DFT results

ωB97X-D3(BJ) run on gaseous SiF3(hmds)⁻, doublet, anion of: (bis(trimethylsilyl)amino)trifluorosilane (remark: the ion is at best metastable) finished: maximum Hirshfeld net spin (α − β) at any one fluorine centre = 0.11, Hirshfeld spin population on the bis(trimethylsilyl)amido ligand = 0.11